NiFeB2 [No. 31], (010) slab, 15.2 Å slab by DFT (LDA) (remark: doubtful) -> DOS near E_F (about ±0.2 eV) 0.518 states/eV per atom
SnZnBr6 [No. 146], nanosheet, 3L by HSE06@PBE -> computed direct band gap 2.990 eV